Q: What does DFT (PBE) give for the (11-20) face of TaNbCN (P3m1, no. 156) (6.0 Å thick film)?
A: The DOS within ~0.2 eV of E_F is 0.652 states/eV per atom.

Q: What does PW91 give for CoPt2Ni2 (Imm2)?
A: The DOS within ~0.2 eV of E_F is 1.320 states/eV per atom, the electron spin polarization in an energy window around E_F is -61.90 % and the highest spin moment of any atom is 1.819 μB.

Task: estimate the DFT (PBE) result for the (010) face of nickel monosilicide (Pmmn, no. 59) (11.4 Å thick film).
Answer: DOS within ~0.2 eV of E_F 0.351 states/eV per atom

Task: estimate the DFT (PBEsol) result for a (10-10) film of MgIn5 (about 10 Å thick ({11-20} on the underlying hexagonal axes)).
Answer: DOS within ~0.2 eV of E_F 0.482 states/eV per atom

Q: What does r2SCAN meta-GGA give for the (100) surface of Hf3Ti2N5 (C2/m) (18.2 Å film)?
A: The DOS within ~0.2 eV of E_F is 0.404 states/eV per atom.

Task: estimate the DFT (PBE) result for ZrCuInBi (P4/nmm, no. 129).
Answer: DOS within ~0.2 eV of E_F 0.435 states/eV per atom

Task: estimate the r2SCAN+rVV10 result for a (110) film of MnPtSb (thickness t ≈ 11 Å).
Answer: DOS within ~0.2 eV of E_F 0.417 states/eV per atom, electron spin polarization in an energy window around E_F 18.76 % and highest spin moment of any atom 4.225 μB

Task: estimate the r2SCAN meta-GGA result for the (110) face of TaNb3 (Fm-3m, no. 225) (4.7 Å thick film).
Answer: DOS within ~0.2 eV of E_F 1.338 states/eV per atom

Task: estimate the r2SCAN meta-GGA result for tetragonal Ba122 (I4/mmm, no. 139) (remark: doubtful).
Answer: DOS within ~0.2 eV of E_F 0.612 states/eV per atom

Q: What does DFT (PBEsol) give for the (010) face of WPtNi (Imm2, no. 44) (3.8 Å thick film)?
A: The DOS within ~0.2 eV of E_F is 1.367 states/eV per atom.

Q: What does DFT (PBE) give for the (001) face of AgAl3 (C2/m, no. 12) (5.0 Å thick film) (remark: doubtful)?
A: The DOS within ~0.2 eV of E_F is 0.366 states/eV per atom.

Q: What does DFT (PBEsol) give for the (100) face of monoclinic cobalt monogermanide (11.6 Å thick film)?
A: The DOS within ~0.2 eV of E_F is 0.756 states/eV per atom.

Task: estimate the PBEsol+D3(BJ) result for the (001) face of Zn2C (P4_2/mnm, no. 136) (4.9 Å thick film).
Answer: DOS within ~0.2 eV of E_F 0.608 states/eV per atom

Q: What does DFT (PBE) give for the (0001) surface of C40 NbSi2 (P6222) (11.0 Å film)?
A: The DOS within ~0.2 eV of E_F is 0.783 states/eV per atom.

Q: What does rev-vdW-DF2 give for a sheet of PtSeTe (P3m1, no. 156) (2-layer)?
A: The DOS within ~0.2 eV of E_F is 0.245 states/eV per atom.

Q: What does r2SCAN meta-GGA give for the (001) face of CoAl2 (I4/mmm, no. 139) (8.3 Å thick film)?
A: The DOS within ~0.2 eV of E_F is 1.022 states/eV per atom.

Task: estimate the WC result for dinickel boride (I4/mcm, no. 140).
Answer: DOS within ~0.2 eV of E_F 0.603 states/eV per atom

Q: What does DFT (PBE) give for the (100) face of RuCuAl4 (I422, no. 97) (5.9 Å thick film)?
A: The DOS within ~0.2 eV of E_F is 0.710 states/eV per atom.

Task: estimate the WC result for the (110) face of B2 AuZn (Pm-3m, no. 221) (6.7 Å thick film).
Answer: DOS within ~0.2 eV of E_F 0.386 states/eV per atom

Q: What does DFT (PBEsol) give for the (11-20) face of anti-CdI2-type dititanium oxide (P-3m1, no. 164) (4.4 Å thick film)?
A: The DOS within ~0.2 eV of E_F is 0.970 states/eV per atom.

Q: What does vdW-DF give for the (110) face of ZrTiN2 (P4/mmm, no. 123) (6.6 Å thick film)?
A: The DOS within ~0.2 eV of E_F is 0.424 states/eV per atom.

Q: What does DFT (PBE) give for PdPtGeSi (Pmn21)?
A: The DOS within ~0.2 eV of E_F is 0.254 states/eV per atom.

Task: estimate the DFT (PBEsol) result for the (100) face of HfZr3N4 (Imm2, no. 44) (4.7 Å thick film).
Answer: DOS within ~0.2 eV of E_F 0.660 states/eV per atom

Q: What does DFT-LDA give for zirconium diselenide (P6_3/mmc, no. 194) (remark: doubtful)?
A: The DOS within ~0.2 eV of E_F is 0.253 states/eV per atom.